Computed values

## SiTiN2O (I4mm)
SevenNet-0 (machine-learned potential) results
volume: 12.7 Å³/atom

## Ta2VMnCo2 (C2/m)
optB88-vdW results
magnetic moment: 0.20 μB/atom